Formula  Case  Functional  Remark  Thermochemical onset at 0 K [eV]
S⁻ + Cd channel in DEA to gaseous CdS  -  B2GP-PLYP-D3(BJ)//ωB97X-D3(BJ)  not checked against measurements  -1.01
appearance of Br⁺ from gaseous CHBrI under electron impact (co-products: CHI + 2 e⁻)  -  PBE0-D3(BJ)//ωB97X-D3(BJ)  not checked against measurements; a ground state's spin is unsure  15.08
gas-phase ion-pair production with cation rearrangement (e⁻ + AcOH → OAc⁺ + H⁻ + e⁻)  parent molecule: acetic acid  r2SCAN-D4//ωB97X-D3(BJ)  not checked against measurements  11.58
TiCl<sub>3</sub>⁺ + Cl + 2e⁻ channel in electron ionization of gaseous TiCl<sub>4</sub>  -  CCSD(T)//ωB97X-D3(BJ)  not checked against measurements; some of this molecule's thresholds have a large triples correction  12.82
gas-phase dissociative ionization e⁻ + AsH2(OSiMe3) → AsH(OSiMe3)⁺ + H + 2 e⁻  -  r2SCAN-D4//ωB97X-D3(BJ)  not checked against measurements  10.54
the gas-phase dissociative ionization e⁻ + IO2 → IO + O⁺ + 2 e⁻  -  r2SCAN-D4//ωB97X-D3(BJ)  not checked against measurements  16.35
dissociative electron ionisation of isolated Mo(N<sub>2</sub>) (products: Mo, N<sub>2</sub>⁺, 2 e⁻)  -  CCSD(T)//ωB97X-D3(BJ)  not checked against measurements  15.55
gas-phase dissociative ionization e⁻ + WO(NMe2) → W(NMe2) + O⁺ + 2 e⁻  -  PBE0-D3(BJ)//ωB97X-D3(BJ)  not checked against measurements  21.20
appearance of Cl⁺ from gaseous GeClI<sub>2</sub> under electron impact (co-products: GeI<sub>2</sub> + 2 e⁻)  -  r2SCAN-D4//ωB97X-D3(BJ)  not checked against measurements  15.41
appearance of H⁺ from gaseous InHI under electron impact (co-products: InI + 2 e⁻)  -  B2GP-PLYP-D3(BJ)//ωB97X-D3(BJ)  not checked against measurements  14.28
gas-phase DEA channel TaF(NH<sub>2</sub>) + e⁻ → TaF⁻ + NH<sub>2</sub>  -  PBE0-D3(BJ)//ωB97X-D3(BJ)  not checked against measurements; a ground state's spin is unsure  3.85
the gas-phase dissociative ionization e⁻ + CF2ClCF2Cl → CF2ClCF2 + Cl⁺ + 2 e⁻  parent molecule: 1,2-dichlorotetrafluoroethane  r2SCAN-D4//ωB97X-D3(BJ)  -  16.46
gas-phase DEA reaction NiOF + e⁻ → NiF⁻ + O  -  CCSD(T)//ωB97X-D3(BJ)  not checked against measurements; some of this molecule's thresholds have a large triples correction; a ground state's spin is unsure; an electronic state is unsure  2.76
O⁻ production by DEA to gas-phase PtO(OH) with Pt(OH) as the neutral fragment  -  CCSD(T)//ωB97X-D3(BJ)  not checked against measurements; some of this molecule's thresholds have a large triples correction; spin-contaminated  3.04
the gas-phase dissociative electron attachment e⁻ + HfCl3(OtBu) → HfCl3⁻ + OtBu  -  ωB97M-V//ωB97X-D3(BJ)  not checked against measurements  4.19
gas-phase dissociative electron attachment e⁻ + Ta(NtBu)H → TaH⁻ + NtBu  -  r2SCAN-D4//ωB97X-D3(BJ)  not checked against measurements; a ground state's spin is unsure; lacks the spin-orbit correction  5.33
gas-phase dissociative electron attachment e⁻ + CH2=NH → CH2 + NH⁻  parent molecule: methanimine  r2SCAN-D4//ωB97X-D3(BJ)  not checked against measurements  6.01
gas-phase ion-pair formation e⁻ + Si(allyl)Me3 → SiMe3⁺ + allyl⁻ + e⁻  -  PBE0-D3(BJ)//ωB97X-D3(BJ)  not checked against measurements  8.91
dissociative ionization channel e⁻ + CH<sub>2</sub>(SiH<sub>3</sub>)<sub>2</sub> → CH<sub>2</sub>SiH<sub>3</sub>⁺ + SiH<sub>3</sub> + 2e⁻ (gas phase, rearranged cation)  parent molecule: 1,3-disilapropane  ωB97M-V//ωB97X-D3(BJ)  not checked against measurements  10.63
the gas-phase dissociative electron attachment e⁻ + Ni(EtCp)(OH) → Ni(OH) + EtCp⁻  -  PBE0-D3(BJ)//ωB97X-D3(BJ)  not checked against measurements  1.82
gas-phase dissociative electron attachment e⁻ + BCl(OEt) → BCl⁻ + OEt  -  B2GP-PLYP-D3(BJ)//ωB97X-D3(BJ)  not checked against measurements; a structure keeps a stray imaginary mode  4.32
gas-phase dissociative ionization e⁻ + V(NMe2) → V + NMe2⁺ + 2 e⁻  -  r2SCAN-D4//ωB97X-D3(BJ)  not checked against measurements; a ground state's spin is unsure; the ion is taken intact, though it has a lower isomer  12.10
gas-phase dissociative ionization e⁻ + SnCp(OH) → SnCp + OH⁺ + 2 e⁻  -  ωB97M-V//ωB97X-D3(BJ)  not checked against measurements  17.00
gas-phase dissociative electron attachment e⁻ + MoCpH(CO)2 → MoH(CO)2⁻ + Cp  -  B2GP-PLYP-D3(BJ)//ωB97X-D3(BJ)  not checked against measurements; a ground state's spin is unsure  2.89